First-principles data

Formula  Space group  Case  Method  Result
CsRbSbF₅  #38  -  r²SCAN  relative permittivity ε_r (electronic contribution, averaged over directions) 2.360; n_∞ (orientational average) 1.536
Cu₂Al₃  #139  -  LDA  electronic density of states near the Fermi level (within about 0.2 eV) 0.338 states/eV per atom
CsBrF  #139  -  r²SCAN  formation energy per atom -2.0 eV per atom
ordered MgSe₀.₁₂₅S₀.₁₂₅Te₀.₇₅  #6  -2% uniaxial strain along [010]  r²SCAN  atomic volume 31 A^3/atom